Relaxed structures from a DFT study of Zn at the Σ7 (111) twist grain boundary in fcc Cu

They can include metastable forms and reference structures, such as a clean host or a free molecule. Learned potentials proposed many of the starting structures, and made any amorphous part.

A periodic cell (Cu272Zn), relaxed in r2SCAN with the first 42 atoms held:
273
Lattice="10.0342 5.7932 0 -10.0342 5.7932 0 0.9193 1.8469 27.0566" pbc="T T T"
Cu -2.649 2.04 0.041
Cu -4.966 2.892 0.038
Cu 1.723 2.892 0.038
Cu -0.711 3.716 0.015
Cu 5.978 3.716 0.015
Cu -7.898 6.226 0.034
Cu -1.209 6.226 0.034
Cu 5.481 6.226 0.034
Cu -5.994 7.833 0.041
Cu 0.696 7.833 0.041
Cu -1.621 8.685 0.038
Cu 2.634 9.509 0.015
Cu -0.296 1.278 0.087
Cu -3.052 4.601 0.088
Cu 3.637 4.601 0.088
Cu -5.489 5.315 0.107
Cu 1.201 5.315 0.107
Cu 7.89 5.315 0.107
Cu -3.64 7.071 0.087
Cu 3.049 7.071 0.087
Cu 0.293 10.394 0.088
Cu 1.228 2.668 24.914
Cu -2.705 5.989 24.91
Cu 3.984 5.988 24.91
Cu -4.551 7.746 24.891
Cu 2.138 7.746 24.891
Cu 8.828 7.746 24.891
Cu -2.117 8.461 24.914
Cu 4.572 8.461 24.914
Cu 0.64 11.782 24.91
Cu 3.565 3.552 24.982
Cu -0.69 4.374 24.962
Cu -5.063 5.232 24.956
Cu 1.626 5.232 24.956
Cu -6.964 6.836 24.963
Cu -0.274 6.836 24.963
Cu 6.415 6.836 24.963
Cu 0.22 9.345 24.982
Cu 6.91 9.345 24.982
Cu -4.034 10.167 24.962
Cu 2.655 10.167 24.962
Cu -1.718 11.024 24.956
Cu 2.634 1.784 2.119
Cu 0.252 2.63 2.111
Cu -2.137 3.433 2.108
Cu 4.552 3.433 2.109
Cu -4.52 4.264 2.134
Cu 2.169 4.263 2.134
Cu -6.939 5.095 2.114
Cu -0.249 5.095 2.115
Cu 6.441 5.095 2.116
Cu -9.314 5.94 2.13
Cu -2.625 5.941 2.13
Cu 4.065 5.94 2.13
Cu -5.02 6.749 2.133
Cu 1.669 6.748 2.133
Cu 8.359 6.748 2.134
Cu -0.711 7.578 2.12
Cu 5.979 7.577 2.12
Cu -3.093 8.423 2.112
Cu 3.597 8.423 2.111
Cu 1.207 9.226 2.109
Cu -1.176 10.056 2.135
Cu 1.2 1.512 4.182
Cu -1.185 2.335 4.181
Cu -3.572 3.159 4.183
Cu 3.117 3.158 4.184
Cu -5.966 3.992 4.18
Cu 0.723 3.992 4.183
Cu -1.668 4.816 4.179
Cu 5.021 4.815 4.181
Cu -4.054 5.645 4.189
Cu 2.636 5.644 4.189
Cu 9.324 5.645 4.191
Cu -6.447 6.47 4.184
Cu 0.243 6.47 4.185
Cu 6.932 6.47 4.186
Cu -2.143 7.306 4.184
Cu 4.546 7.304 4.182
Cu -4.53 8.128 4.182
Cu 2.16 8.128 4.18
Cu -0.227 8.952 4.186
Cu -2.621 9.786 4.185
Cu 1.676 10.609 4.179
Cu -0.234 1.229 6.247
Cu 1.677 2.882 6.246
Cu -0.712 3.712 6.244
Cu -3.098 4.537 6.244
Cu 3.589 4.533 6.247
Cu -5.488 5.365 6.246
Cu 1.202 5.364 6.248
Cu -7.881 6.194 6.241
Cu -1.188 6.193 6.244
Cu 5.5 6.191 6.245
Cu -3.577 7.022 6.247
Cu 3.112 7.019 6.243
Cu -5.966 7.845 6.248
Cu 0.725 7.846 6.249
Cu 7.412 7.847 6.249
Cu -1.666 8.676 6.249
Cu 5.023 8.675 6.244
Cu -4.057 9.503 6.248
Cu 2.633 9.504 6.242
Cu 0.244 10.329 6.248
Cu 7.89 5.365 6.252
Cu 0.238 2.607 8.309
Cu -2.146 3.429 8.312
Cu 4.541 3.427 8.315
Cu -4.527 4.253 8.301
Cu 2.154 4.251 8.31
Cu -6.927 5.094 8.299
Cu -0.23 5.088 8.308
Cu 6.457 5.086 8.312
Cu -2.62 5.913 8.303
Cu 4.064 5.908 8.303
Cu -5.008 6.743 8.314
Cu 1.679 6.739 8.313
Cu 8.368 6.742 8.315
Cu -7.404 7.567 8.31
Cu -0.711 7.566 8.312
Cu 5.978 7.563 8.311
Cu -3.105 8.399 8.312
Cu 3.581 8.391 8.299
Cu 1.195 9.222 8.314
Cu -1.191 10.047 8.314
Cu 0.718 11.708 8.304
Cu 1.185 1.502 10.36
Cu -1.194 2.329 10.387
Cu -3.574 3.129 10.386
Cu 3.102 3.138 10.385
Cu 0.72 3.98 10.375
Cu -1.658 4.807 10.362
Cu 5.03 4.804 10.364
Cu -4.044 5.625 10.366
Cu 2.633 5.615 10.365
Cu -6.432 6.477 10.381
Cu 0.256 6.459 10.38
Cu 6.95 6.46 10.382
Cu -2.156 7.296 10.361
Cu 4.533 7.279 10.361
Cu -4.54 8.125 10.39
Cu 2.136 8.115 10.389
Cu -0.244 8.928 10.387
Cu -2.625 9.773 10.379
Zn 4.065 9.773 10.381
Cu 1.671 10.607 10.363
Cu -0.714 11.411 10.367
Cu -3.038 4.485 12.415
Cu 3.649 4.486 12.413
Cu -7.879 6.243 12.39
Cu -1.189 6.239 12.387
Cu 5.504 6.236 12.389
Cu -3.623 6.958 12.41
Cu 3.063 6.951 12.412
Cu 9.754 6.953 12.409
Cu 0.3 10.278 12.415
Cu 1.629 2.873 12.458
Cu -0.688 3.719 12.455
Cu -5.466 5.339 12.482
Cu 1.217 5.332 12.463
Cu 7.91 5.331 12.467
Cu -5.968 7.845 12.485
Cu 0.716 7.842 12.484
Cu 7.409 7.84 12.484
Cu -1.718 8.665 12.461
Cu 4.975 8.657 12.475
Cu -4.032 9.516 12.458
Cu 2.649 9.515 12.473
Cu 0.269 1.641 14.646
Cu 2.631 2.395 14.601
Cu -1.742 3.253 14.591
Cu 0.691 4.075 14.571
Cu -3.662 4.959 14.639
Cu 3.029 4.96 14.638
Cu -5.506 6.585 14.601
Cu 1.184 6.58 14.593
Cu 7.876 6.58 14.594
Cu -3.078 7.435 14.648
Cu 3.614 7.437 14.647
Cu -0.715 8.186 14.602
Cu 5.98 8.187 14.61
Cu -5.089 9.048 14.593
Cu 1.598 9.043 14.6
Cu -2.654 9.868 14.574
Cu 4.036 9.868 14.582
Cu -0.315 10.751 14.64
Cu -1.231 5.675 14.665
Cu 5.459 5.677 14.668
Cu 2.116 11.467 14.666
Cu -0.269 2.997 16.67
Cu 2.12 3.801 16.666
Cu -2.188 4.628 16.694
Cu 4.501 4.63 16.694
Cu -6.46 5.462 16.679
Cu 0.229 5.461 16.674
Cu 6.92 5.462 16.676
Cu -4.083 6.305 16.689
Cu 2.607 6.306 16.687
Cu 9.298 6.305 16.688
Cu -8.377 7.115 16.692
Cu -1.689 7.115 16.693
Cu 5.002 7.116 16.695
Cu -5.996 7.946 16.681
Cu 0.693 7.942 16.682
Cu 7.386 7.944 16.682
Cu -3.615 8.791 16.672
Cu 3.075 8.79 16.675
Cu -1.225 9.593 16.668
Cu 5.466 9.594 16.671
Cu 1.157 10.422 16.696
Cu 1.171 2.711 18.741
Cu -3.132 3.533 18.75
Cu 3.557 3.534 18.748
Cu -0.738 4.366 18.744
Cu 5.951 4.366 18.745
Cu -5.035 5.192 18.745
Cu 1.654 5.192 18.742
Cu -6.948 6.845 18.749
Cu -0.259 6.844 18.748
Cu 6.431 6.845 18.748
Cu -4.561 7.679 18.744
Cu 2.128 7.678 18.745
Cu 8.819 7.679 18.744
Cu -2.175 8.504 18.742
Cu 4.515 8.504 18.744
Cu 0.213 9.326 18.749
Cu 2.607 10.159 18.747
Cu -1.69 10.985 18.743
Cu -2.65 6.018 18.751
Cu 4.039 6.019 18.751
Cu 0.696 11.812 18.751
Cu -1.696 3.261 20.812
Cu 0.698 4.094 20.808
Cu -3.604 4.916 20.816
Cu 3.085 4.917 20.815
Cu -1.218 5.741 20.812
Cu 5.472 5.741 20.813
Cu -5.521 6.576 20.809
Cu 1.169 6.575 20.809
Cu 7.859 6.576 20.809
Cu -3.129 7.401 20.805
Cu 3.56 7.401 20.806
Cu 10.25 7.401 20.805
Cu -7.434 8.229 20.814
Cu -0.744 8.228 20.814
Cu 5.946 8.228 20.814
Cu -5.041 9.054 20.812
Cu 1.648 9.054 20.812
Cu -2.647 9.887 20.808
Cu 4.043 9.887 20.81
Cu -0.26 10.71 20.815
Cu 2.127 11.534 20.813
Cu -0.246 2.997 22.862
Cu 2.135 3.828 22.888
Cu -2.164 4.63 22.886
Cu 4.525 4.63 22.886
Cu 0.217 5.476 22.876
Cu 6.906 5.476 22.877
Cu -4.092 6.305 22.864
Cu 2.597 6.305 22.864
Cu -8.386 7.114 22.868
Cu -1.697 7.114 22.868
Cu 4.993 7.114 22.868
Cu -6.01 7.958 22.882
Cu 0.68 7.958 22.881
Cu 7.369 7.958 22.882
Cu -3.592 8.791 22.862
Cu 3.098 8.791 22.862
Cu -1.21 9.62 22.888
Cu 5.48 9.62 22.889
Cu 1.18 10.424 22.886
Cu 3.562 11.269 22.877
Cu -0.747 12.099 22.863

A periodic cell (Cu272Zn), relaxed in r2SCAN with the first 42 atoms held:
273
Lattice="10.0342 5.7932 0 -10.0342 5.7932 0 0.9193 1.8469 27.0566" pbc="T T T"
Cu -2.649 2.04 0.041
Cu -4.966 2.892 0.038
Cu 1.723 2.892 0.038
Cu -0.711 3.716 0.015
Cu 5.978 3.716 0.015
Cu -7.898 6.226 0.034
Cu -1.209 6.226 0.034
Cu 5.481 6.226 0.034
Cu -5.994 7.833 0.041
Cu 0.696 7.833 0.041
Cu -1.621 8.685 0.038
Cu 2.634 9.509 0.015
Cu -0.296 1.278 0.087
Cu -3.052 4.601 0.088
Cu 3.637 4.601 0.088
Cu -5.489 5.315 0.107
Cu 1.201 5.315 0.107
Cu 7.89 5.315 0.107
Cu -3.64 7.071 0.087
Cu 3.049 7.071 0.087
Cu 0.293 10.394 0.088
Cu 1.228 2.668 24.914
Cu -2.705 5.989 24.91
Cu 3.984 5.988 24.91
Cu -4.551 7.746 24.891
Cu 2.138 7.746 24.891
Cu 8.828 7.746 24.891
Cu -2.117 8.461 24.914
Cu 4.572 8.461 24.914
Cu 0.64 11.782 24.91
Cu 3.565 3.552 24.982
Cu -0.69 4.374 24.962
Cu -5.063 5.232 24.956
Cu 1.626 5.232 24.956
Cu -6.964 6.836 24.963
Cu -0.274 6.836 24.963
Cu 6.415 6.836 24.963
Cu 0.22 9.345 24.982
Cu 6.91 9.345 24.982
Cu -4.034 10.167 24.962
Cu 2.655 10.167 24.962
Cu -1.718 11.024 24.956
Cu 2.634 1.784 2.12
Cu 0.252 2.629 2.111
Cu -2.137 3.433 2.108
Cu 4.552 3.433 2.109
Cu -4.52 4.263 2.135
Cu 2.169 4.263 2.135
Cu -6.938 5.095 2.115
Cu -0.249 5.095 2.115
Cu 6.441 5.095 2.115
Cu -9.314 5.94 2.13
Cu -2.625 5.94 2.13
Cu 4.065 5.94 2.13
Cu -5.02 6.748 2.133
Cu 1.669 6.748 2.133
Cu 8.359 6.748 2.133
Cu -0.711 7.577 2.119
Cu 5.979 7.577 2.119
Cu -3.093 8.423 2.112
Cu 3.597 8.423 2.111
Cu 1.208 9.226 2.108
Cu -1.176 10.056 2.134
Cu 1.201 1.511 4.183
Cu -1.185 2.334 4.18
Cu -3.572 3.158 4.184
Cu 3.117 3.158 4.185
Cu -5.966 3.992 4.183
Cu 0.723 3.992 4.183
Cu -1.669 4.815 4.18
Cu 5.02 4.815 4.181
Cu -4.054 5.645 4.19
Cu 2.635 5.644 4.19
Cu 9.324 5.644 4.19
Cu -6.447 6.47 4.186
Cu 0.243 6.469 4.184
Cu 6.932 6.469 4.185
Cu -2.144 7.304 4.183
Cu 4.546 7.305 4.183
Cu -4.53 8.128 4.182
Cu 2.16 8.128 4.18
Cu -0.228 8.951 4.184
Cu -2.622 9.785 4.183
Cu 1.676 10.609 4.18
Cu -0.233 1.227 6.246
Cu 1.678 2.881 6.247
Cu -0.712 3.709 6.244
Cu -3.1 4.535 6.246
Cu 3.589 4.535 6.248
Cu -5.488 5.365 6.25
Cu 1.201 5.364 6.249
Cu 7.889 5.364 6.248
Cu -7.879 6.191 6.245
Cu -1.189 6.191 6.244
Cu 5.5 6.192 6.244
Cu -3.578 7.021 6.248
Cu 3.112 7.021 6.246
Cu -5.966 7.846 6.25
Cu 0.723 7.846 6.246
Cu 7.413 7.845 6.247
Cu -1.667 8.674 6.246
Cu 5.023 8.675 6.245
Cu -4.057 9.503 6.246
Cu 2.632 9.504 6.245
Cu 0.244 10.328 6.246
Cu 0.239 2.603 8.309
Cu -2.148 3.428 8.311
Cu 4.54 3.428 8.315
Cu -4.534 4.253 8.311
Cu 2.154 4.251 8.311
Cu -6.92 5.087 8.309
Cu -0.232 5.084 8.306
Cu 6.457 5.087 8.309
Cu -2.623 5.912 8.303
Cu 4.065 5.912 8.304
Cu -5.009 6.741 8.315
Cu 1.68 6.741 8.312
Cu 8.369 6.741 8.311
Cu -7.401 7.564 8.312
Cu -0.712 7.564 8.309
Cu 5.978 7.565 8.309
Cu -3.106 8.399 8.31
Cu 3.586 8.399 8.307
Cu 1.196 9.221 8.311
Cu -1.192 10.046 8.308
Cu 0.721 11.704 8.303
Cu 1.186 1.499 10.36
Cu -1.198 2.329 10.383
Cu -3.585 3.133 10.381
Cu 3.103 3.133 10.386
Cu 0.72 3.977 10.375
Cu -1.661 4.804 10.359
Cu 5.03 4.808 10.363
Cu -4.054 5.616 10.366
Cu 2.636 5.614 10.364
Cu -6.428 6.461 10.381
Cu 0.257 6.454 10.371
Cu 6.949 6.462 10.376
Cu -2.16 7.293 10.359
Cu 4.535 7.293 10.357
Cu -4.542 8.124 10.389
Cu 2.156 8.124 10.379
Cu -0.246 8.933 10.376
Cu -2.625 9.774 10.376
Cu 4.068 9.773 10.375
Cu 1.687 10.603 10.36
Cu -0.711 11.413 10.362
Cu -3.046 4.479 12.411
Cu 3.653 4.482 12.414
Cu -7.876 6.244 12.388
Cu -1.204 6.226 12.383
Cu 5.511 6.238 12.386
Cu 3.085 6.945 12.405
Cu -3.628 6.953 12.409
Cu 9.752 6.962 12.406
Cu 0.303 10.299 12.407
Cu 1.629 2.869 12.458
Cu -0.688 3.721 12.453
Cu -5.468 5.333 12.464
Cu 1.227 5.321 12.468
Cu 7.911 5.331 12.462
Cu -5.969 7.842 12.482
Zn 0.72 7.841 12.494
Cu 7.41 7.842 12.479
Cu -1.729 8.663 12.463
Cu 4.973 8.664 12.456
Cu -4.035 9.515 12.456
Cu 2.662 9.527 12.459
Cu 0.268 1.637 14.645
Cu 2.631 2.391 14.6
Cu -1.744 3.251 14.589
Cu 0.689 4.068 14.574
Cu -3.658 4.957 14.636
Cu 3.028 4.954 14.637
Cu -5.505 6.578 14.592
Cu 1.183 6.569 14.613
Cu 7.875 6.579 14.59
Cu -3.077 7.434 14.646
Cu 3.611 7.431 14.648
Cu -0.72 8.191 14.618
Cu 5.976 8.184 14.598
Cu -5.088 9.043 14.591
Cu 1.609 9.047 14.608
Cu -2.655 9.869 14.573
Cu 4.04 9.866 14.574
Cu -0.315 10.749 14.639
Cu -1.23 5.675 14.668
Cu 5.456 5.674 14.664
Cu 2.115 11.466 14.664
Cu -0.271 2.994 16.67
Cu 2.12 3.799 16.667
Cu -2.189 4.626 16.694
Cu 4.502 4.627 16.693
Cu -6.46 5.46 16.674
Cu 0.228 5.458 16.68
Cu 6.919 5.461 16.673
Cu -4.083 6.303 16.686
Cu 2.61 6.303 16.692
Cu 9.296 6.305 16.687
Cu -8.377 7.114 16.691
Cu -1.689 7.112 16.697
Cu 5.003 7.113 16.692
Cu -5.995 7.942 16.678
Cu 0.694 7.943 16.689
Cu 7.384 7.942 16.677
Cu -3.614 8.788 16.67
Cu 3.077 8.788 16.675
Cu -1.225 9.594 16.672
Cu 5.466 9.591 16.666
Cu 1.156 10.423 16.697
Cu 1.17 2.709 18.74
Cu -3.133 3.531 18.747
Cu 3.557 3.531 18.747
Cu -0.739 4.364 18.746
Cu 5.952 4.364 18.744
Cu -5.036 5.19 18.741
Cu 1.654 5.19 18.744
Cu -6.948 6.843 18.746
Cu 6.431 6.843 18.747
Cu -4.561 7.677 18.742
Cu 2.129 7.677 18.748
Cu 8.817 7.678 18.743
Cu -2.175 8.502 18.743
Cu 4.515 8.502 18.742
Cu 2.606 10.158 18.746
Cu -1.691 10.984 18.743
Cu -2.651 6.016 18.751
Cu 4.041 6.017 18.752
Cu -0.259 6.842 18.752
Cu 0.212 9.325 18.752
Cu 0.694 11.812 18.751
Cu -1.697 3.26 20.812
Cu 0.697 4.093 20.808
Cu -3.605 4.915 20.814
Cu 3.085 4.915 20.815
Cu -1.219 5.74 20.814
Cu 5.472 5.74 20.812
Cu -5.521 6.575 20.808
Cu 1.169 6.574 20.811
Cu 7.858 6.575 20.809
Cu -3.13 7.4 20.805
Cu 3.561 7.4 20.806
Cu 10.249 7.401 20.805
Cu -7.434 8.228 20.813
Cu -0.744 8.228 20.816
Cu 5.945 8.227 20.814
Cu -5.041 9.053 20.811
Cu 1.648 9.053 20.814
Cu -2.647 9.886 20.808
Cu 4.042 9.886 20.808
Cu -0.26 10.71 20.816
Cu 2.127 11.533 20.812
Cu -0.247 2.997 22.862
Cu 2.135 3.827 22.888
Cu -2.165 4.63 22.886
Cu 4.525 4.63 22.886
Cu 0.216 5.475 22.877
Cu 6.907 5.475 22.876
Cu -4.092 6.305 22.863
Cu 2.598 6.304 22.864
Cu -8.386 7.114 22.867
Cu -1.697 7.114 22.868
Cu 4.993 7.113 22.868
Cu -6.01 7.958 22.881
Cu 0.68 7.957 22.882
Cu 7.369 7.957 22.882
Cu -3.592 8.79 22.862
Cu 3.098 8.79 22.862
Cu -1.21 9.62 22.889
Cu 5.48 9.62 22.888
Cu 1.18 10.423 22.886
Cu 3.561 11.269 22.876
Cu -0.747 12.098 22.864

A periodic cell (Cu272Zn), relaxed in r2SCAN with the first 42 atoms held:
273
Lattice="10.0342 5.7932 0 -10.0342 5.7932 0 0.9193 1.8469 27.0566" pbc="T T T"
Cu -2.649 2.04 0.041
Cu -4.966 2.892 0.038
Cu 1.723 2.892 0.038
Cu -0.711 3.716 0.015
Cu 5.978 3.716 0.015
Cu -7.898 6.226 0.034
Cu -1.209 6.226 0.034
Cu 5.481 6.226 0.034
Cu -5.994 7.833 0.041
Cu 0.696 7.833 0.041
Cu -1.621 8.685 0.038
Cu 2.634 9.509 0.015
Cu -0.296 1.278 0.087
Cu -3.052 4.601 0.088
Cu 3.637 4.601 0.088
Cu -5.489 5.315 0.107
Cu 1.201 5.315 0.107
Cu 7.89 5.315 0.107
Cu -3.64 7.071 0.087
Cu 3.049 7.071 0.087
Cu 0.293 10.394 0.088
Cu 1.228 2.668 24.914
Cu -2.705 5.989 24.91
Cu 3.984 5.988 24.91
Cu -4.551 7.746 24.891
Cu 2.138 7.746 24.891
Cu 8.828 7.746 24.891
Cu -2.117 8.461 24.914
Cu 4.572 8.461 24.914
Cu 0.64 11.782 24.91
Cu 3.565 3.552 24.982
Cu -0.69 4.374 24.962
Cu -5.063 5.232 24.956
Cu 1.626 5.232 24.956
Cu -6.964 6.836 24.963
Cu -0.274 6.836 24.963
Cu 6.415 6.836 24.963
Cu 0.22 9.345 24.982
Cu 6.91 9.345 24.982
Cu -4.034 10.167 24.962
Cu 2.655 10.167 24.962
Cu -1.718 11.024 24.956
Cu 2.634 1.784 2.12
Cu 0.252 2.63 2.111
Cu -2.137 3.433 2.108
Cu 4.552 3.433 2.109
Cu -4.52 4.264 2.134
Cu 2.169 4.263 2.135
Cu -6.939 5.095 2.115
Cu -0.249 5.095 2.115
Cu 6.441 5.095 2.116
Cu -9.315 5.94 2.13
Cu -2.625 5.941 2.13
Cu 4.065 5.94 2.13
Cu -5.021 6.749 2.133
Cu 1.669 6.748 2.133
Cu 8.358 6.748 2.134
Cu -0.711 7.578 2.12
Cu 5.979 7.578 2.12
Cu -3.093 8.423 2.112
Cu 3.597 8.423 2.111
Cu 1.207 9.226 2.108
Cu -1.176 10.056 2.135
Cu 1.201 1.512 4.183
Cu -1.185 2.335 4.18
Cu -3.572 3.159 4.184
Cu 3.117 3.158 4.185
Cu -5.966 3.993 4.182
Cu 0.723 3.992 4.182
Cu -1.669 4.816 4.18
Cu 5.021 4.816 4.181
Cu -4.054 5.646 4.19
Cu 2.635 5.645 4.19
Cu 9.324 5.645 4.19
Cu -6.447 6.47 4.185
Cu 0.243 6.47 4.185
Cu 6.932 6.47 4.185
Cu -2.143 7.305 4.183
Cu 4.546 7.305 4.183
Cu -4.53 8.129 4.182
Cu 2.16 8.128 4.18
Cu -0.228 8.951 4.185
Cu -2.622 9.785 4.184
Cu 1.675 10.609 4.179
Cu -0.234 1.229 6.245
Cu 1.678 2.882 6.246
Cu -0.712 3.711 6.244
Cu -3.1 4.536 6.246
Cu 3.589 4.535 6.247
Cu -5.489 5.365 6.249
Cu 1.201 5.364 6.248
Cu 7.89 5.365 6.25
Cu -7.88 6.192 6.244
Cu -1.189 6.192 6.244
Cu 5.5 6.192 6.245
Cu -3.578 7.022 6.247
Cu 3.112 7.022 6.246
Cu -5.966 7.846 6.249
Cu 0.724 7.846 6.247
Cu 7.413 7.846 6.247
Cu -1.667 8.675 6.248
Cu 5.023 8.676 6.246
Cu -4.057 9.504 6.247
Cu 2.633 9.504 6.243
Cu 0.244 10.328 6.247
Cu 0.238 2.606 8.308
Cu -2.148 3.43 8.311
Cu 4.54 3.428 8.314
Cu -4.533 4.254 8.308
Cu 2.154 4.251 8.31
Cu -6.921 5.088 8.307
Cu -0.231 5.087 8.308
Cu 6.457 5.088 8.31
Cu -2.623 5.914 8.303
Cu 4.065 5.912 8.304
Cu -5.009 6.742 8.314
Cu 1.68 6.739 8.31
Cu 8.368 6.743 8.313
Cu -7.402 7.564 8.311
Cu -0.711 7.565 8.31
Cu 5.977 7.566 8.31
Cu -3.106 8.4 8.311
Cu 3.584 8.399 8.307
Cu 1.197 9.222 8.311
Cu -1.19 10.046 8.311
Cu 0.719 11.707 8.3
Cu 1.184 1.504 10.359
Cu -1.198 2.333 10.384
Cu -3.583 3.136 10.381
Cu 3.103 3.134 10.385
Cu 0.72 3.98 10.374
Cu -1.659 4.809 10.36
Cu 5.03 4.808 10.363
Cu -4.051 5.618 10.364
Cu 2.634 5.613 10.364
Cu -6.43 6.464 10.38
Cu 0.259 6.46 10.378
Cu 6.949 6.464 10.378
Cu -2.157 7.295 10.359
Cu 4.532 7.292 10.36
Cu -4.541 8.124 10.387
Cu 2.147 8.115 10.378
Cu -0.243 8.927 10.382
Cu -2.624 9.775 10.377
Cu 4.072 9.774 10.368
Cu 1.68 10.609 10.354
Cu -0.712 11.413 10.363
Cu -3.038 4.486 12.412
Cu 3.652 4.482 12.413
Cu -1.192 6.238 12.386
Cu 5.507 6.237 12.387
Cu -7.883 6.261 12.393
Cu 3.072 6.936 12.41
Cu -3.62 6.959 12.406
Cu 9.752 6.959 12.406
Cu 0.289 10.284 12.408
Cu 1.628 2.882 12.457
Cu -0.688 3.723 12.454
Cu -5.458 5.34 12.466
Cu 1.216 5.333 12.463
Cu 7.906 5.334 12.463
Cu -5.966 7.844 12.482
Cu 0.711 7.835 12.484
Cu 7.413 7.843 12.48
Cu -1.717 8.666 12.458
Cu 4.989 8.663 12.456
Cu -4.031 9.514 12.455
Zn 2.657 9.516 12.466
Cu 0.27 1.64 14.644
Cu 2.632 2.394 14.598
Cu -1.743 3.25 14.589
Cu 0.69 4.074 14.572
Cu -3.657 4.957 14.638
Cu 3.027 4.958 14.635
Cu -5.503 6.583 14.594
Cu 1.181 6.578 14.596
Cu 7.874 6.58 14.591
Cu -3.078 7.435 14.646
Cu -0.718 8.186 14.602
Cu 5.977 8.184 14.603
Cu -5.088 9.048 14.591
Cu 1.592 9.044 14.613
Cu -2.655 9.869 14.571
Cu 4.045 9.87 14.586
Cu -0.316 10.752 14.639
Cu -1.231 5.674 14.664
Cu 5.456 5.677 14.665
Cu 3.61 7.433 14.652
Cu 2.115 11.472 14.673
Cu -0.27 2.996 16.669
Cu 2.12 3.801 16.665
Cu -2.187 4.627 16.693
Cu 4.501 4.63 16.692
Cu -6.459 5.462 16.679
Cu 0.228 5.46 16.675
Cu 6.919 5.462 16.673
Cu -4.083 6.304 16.687
Cu 2.606 6.305 16.688
Cu 9.298 6.305 16.687
Cu -8.377 7.118 16.694
Cu -1.69 7.113 16.692
Cu 5.002 7.115 16.695
Cu -5.995 7.945 16.678
Cu 0.691 7.941 16.686
Cu 7.385 7.943 16.679
Cu -3.615 8.79 16.669
Cu 3.075 8.79 16.678
Cu -1.224 9.592 16.667
Cu 5.468 9.592 16.671
Cu 1.157 10.423 16.7
Cu 1.17 2.711 18.741
Cu -3.132 3.531 18.749
Cu 3.557 3.533 18.747
Cu -0.739 4.365 18.745
Cu 5.951 4.366 18.743
Cu -5.035 5.19 18.744
Cu 1.654 5.191 18.742
Cu -6.949 6.845 18.748
Cu -0.261 6.843 18.749
Cu 6.431 6.844 18.748
Cu -4.562 7.678 18.743
Cu 2.127 7.678 18.746
Cu 8.818 7.679 18.744
Cu -2.175 8.503 18.741
Cu 4.515 8.503 18.744
Cu 0.212 9.325 18.75
Cu 2.606 10.159 18.749
Cu -1.691 10.984 18.741
Cu -2.651 6.018 18.751
Cu 4.039 6.019 18.751
Cu 0.695 11.813 18.752
Cu -1.696 3.26 20.812
Cu 0.697 4.094 20.808
Cu -3.605 4.916 20.815
Cu 3.084 4.917 20.814
Cu -1.219 5.74 20.813
Cu 5.472 5.74 20.812
Cu -5.521 6.575 20.809
Cu 1.168 6.575 20.809
Cu 7.859 6.575 20.808
Cu -3.13 7.401 20.805
Cu 3.56 7.401 20.806
Cu 10.25 7.401 20.805
Cu -7.434 8.229 20.813
Cu -0.745 8.228 20.814
Cu 5.945 8.228 20.814
Cu -5.042 9.054 20.811
Cu 1.648 9.054 20.814
Cu -2.647 9.887 20.807
Cu 4.043 9.887 20.81
Cu -0.26 10.71 20.815
Cu 2.127 11.535 20.814
Cu -0.247 2.997 22.862
Cu 2.135 3.827 22.888
Cu -2.165 4.63 22.886
Cu 4.525 4.63 22.885
Cu 0.216 5.476 22.877
Cu 6.906 5.476 22.876
Cu -4.092 6.305 22.863
Cu 2.597 6.305 22.864
Cu -8.386 7.114 22.868
Cu -1.697 7.114 22.868
Cu 4.993 7.114 22.868
Cu -6.01 7.958 22.881
Cu 0.679 7.958 22.882
Cu 7.369 7.958 22.882
Cu -3.592 8.791 22.861
Cu 3.098 8.79 22.863
Cu -1.21 9.62 22.888
Cu 5.48 9.62 22.889
Cu 1.18 10.424 22.886
Cu 3.561 11.269 22.877
Cu -0.747 12.098 22.864
